Calculations on monoclinic Al2GaTe3 in C2/m, No. 12 (light: sun, lifetime: 1, gap: HSE06, bands: semilocal) with a photovoltaic cell's simulation (drift-diffusion, with HSE06's gap and AMSET on r2SCAN's bands) yield a photovoltaic efficiency η in sunlight of 9.3 %, a V_oc under sunlight of 1.30 V, a short-circuit responsivity under the solar spectrum of 87 mA/W and a J–V curve fill factor under solar irradiation of 82 %.